Computed values

aqueous oxidation of the Si-Si bond of SiH(SiH3)2-SiH3 (a cluster model of silicon) by H2O2 with H3O⁺, 3 additional explicit water molecules, 1 M preassociated etchant, single-step oxidation | r²SCAN-D4/SMD//B3LYP-D4 (remark: this method missed its lab check) | Gibbs energy change ΔG for forming the prereaction complex from the separated reactants at 25 °C: 25.3 kJ mol⁻¹ | Gibbs energy of the transition state relative to the separated reactants (2 Si-O bonds form, Si-Si breaks, O-O breaks and 2 H transfers, 25 °C): 90.4 kJ/mol | G_rel of the product complex (25 °C, reference: infinitely separated reactants): -454.5 kJ mol⁻¹
the aqueous cleavage of the Si-N bond of Si(NHSiH3)2F-NHSiH3 (a cluster model of silicon nitride) by HO2⁻ (keeping its O-O bond), 3 further explicit waters, etchant at 1 mol/L, associative path | PBE0-D3(BJ)/SMD//B3LYP-D4 (remark: this method missed its lab check) | Gibbs energy change ΔG for forming the prereaction complex from the separated reactants at 25 °C: 16.9 kJ mol⁻¹ | free energy of the Si–O bond-forming transition state TS1 relative to the isolated reactants at 25 °C: 35.2 kJ mol⁻¹ | free energy of intermediate 1 (adduct) at 25 °C with respect to the separated reactants: -7.0 kJ mol⁻¹ | Gibbs free energy of the second intermediate (adduct) relative to the separated reactants at 25 °C: 27.6 kJ mol⁻¹ | Gibbs free energy change from the isolated reactants to transition state 3 (silicon–nitrogen bond scission) at 25 °C: 29.9 kJ mol⁻¹ | G_rel of the product complex (25 °C, reference: infinitely separated reactants): -25.9 kJ mol⁻¹
aqueous reaction between the HF2⁻ anion and SiF3-CH(SiH3)2 (a cluster analogue of SiC or SiCO) that breaks the Si–C linkage, plus 3 explicit H2O, etchant conc. 1 M, proceeding associatively | ωB97M-V/SMD//B3LYP-D4 (remark: this method missed its lab check) | Gibbs energy change ΔG for forming the prereaction complex from the separated reactants at 25 °C: 22.4 kJ mol⁻¹ | free energy of the Si–F bond-forming transition state TS1 relative to the isolated reactants at 25 °C: 26.0 kJ mol⁻¹ | free energy of intermediate 1 (adduct) at 25 °C with respect to the separated reactants: -10.7 kJ mol⁻¹ | Gibbs free energy of TS2 (Si–F bond formation with H transfer) relative to the separated reactants at 25 °C: 13.4 kJ mol⁻¹ | Gibbs free energy of the second intermediate (adduct) relative to the separated reactants at 25 °C: 6.0 kJ mol⁻¹ | Gibbs energy of the third transition state relative to the separated reactants (Si-C breaks and 3 H transfers, 25 °C): 92.3 kJ/mol
aqueous-phase scission of the silicon–nitrogen bond in Si(CH3)3-NHSiH3 (a molecular model for SiCN) by HF, plus 3 explicit H2O, etchant conc. 1 M, proceeding associatively | ωB97M-V/SMD//B3LYP-D4 (remark: this method missed its lab check) | Gibbs energy change ΔG for forming the prereaction complex from the separated reactants at 25 °C: 21.4 kJ mol⁻¹ | free energy of the Si–F bond-forming transition state TS1 relative to the isolated reactants at 25 °C: 41.7 kJ mol⁻¹ | G(adduct intermediate) − G(separated reactants) at 25 °C: 0.1 kJ mol⁻¹ | Gibbs free energy change ΔG on going from the separated reactants to the second TS (Si–N scission) at 25 °C: 0.8 kJ mol⁻¹ | G_rel of the product complex (25 °C, reference: infinitely separated reactants): -27.7 kJ mol⁻¹